First-principles data

1. MnAl2Te4 (space group Fd-3m): r2SCAN+rVV10 volume per atom 27.9 A^3/atom